Tc5Si3 (I4/mcm)
functional: r²SCAN
interband ε2 (3 eV): 18
interband ε2 (5 eV): 12